r²SCAN predicts that AlInCu2Se4 (I-4) has an Al–Se nearest-neighbor distance of 2.41 angstrom, a Cu–Se nearest-neighbor distance of 2.42 angstrom and an In–Se nearest-neighbor distance of 2.61 angstrom.
r²SCAN predicts that the clathrate-I Au3Ba4Si20 (110) surface (outermost layer half a layer of BaAu, subsurface Si) has an outward relaxation of surface Ba atoms relative to the slab center of -0.46 angstrom and an outward relaxation of surface Au atoms relative to the slab center of -0.48 angstrom.
r2SCAN+rVV10 predicts that the AlGaSrTe4 (100) surface (P4/nbm) (outermost layer 2 Te, subsurface SrGaAl) has an outward relaxation of surface Te atoms relative to the slab center of 0.08 angstrom.
r2SCAN with HSE06 band edges gives N incorporated on the Se sublattice in yttrium fluoroselenide (YSeF) (P21/m) (site 2e at 0.59 0.25 0.77) a number of unpaired electrons (q = +1) of 0.00, a number of unpaired electrons (q = 0) of 1 and a number of unpaired electrons (q = -1) of 0.00.